First-principles data

WRu in #227 by GGA-PBE => mean atomic volume 15.1 Å3/atom
MgHg3S2Se2 in #156 by GGA-PBE => ΔHf -0.41 eV per atom
Mg2TiGeO6 in #146, (0001)-plane biaxial strain: -1.6% by GGA-PBE => hole effective mass (harmonic mean over directions) 1.473 m_e, total energy per atom referenced to zero strain 7.053 meV atom⁻¹, average in-plane normal stress (+ tensile, − compressive) -6.644 GPa
Ga2AlAs3 in Imm2, +0.8% uniaxial strain along [010] by GGA-PBE => lowest optical phonon frequency at Γ (imaginary shown as negative) 75.13 1/cm
Na2NiO2 in #11 by SevenNet-l3i5 (machine-learned potential) => ΔE relative to P-3m1 -102.7 meV atom⁻¹
Cd5HgS3Te3 in #156 by PET-MAD-S 1.6 (machine-learned potential) => lowest optical phonon frequency at Γ (imaginary shown as negative) 13.39 1/cm
ScGa4AlN6 in Cm by GGA-PBEsol => electron band mass 0.26 m_e
CsRbO in F-43m, -0.5% biaxial strain in the (001) plane by HSE06@PBE => theoretical E_gap 3.11 eV
TaNbIn2Se4 in #187, under 4.5 GPa pressure by WC => electronic density of states near the Fermi level (within about 0.4 eV) 0.339 states/eV per atom
AsPF10 in P-1 by PBE+D3 => mean atomic volume 13.5 Å3/atom
cubic Laves phase CaPd2 by GGA-PBE => mean atomic volume 19.3 Å3/atom
zinc-blende gallium monoarsenide in #216, [110] axis strained uniaxially by +0.8% by GFN1-xTB (tight binding) => lowest optical phonon frequency at Γ (imaginary shown as negative) 209.7 1/cm